Task: estimate the r2SCAN result for tetragonal Ba2YCu3O6.
Answer: net spin moment 0.00 μ_B/atom

Task: estimate the PBE result for ThRuSi (space group P4/nmm).
Answer: V/N 20.6 Å^3/atom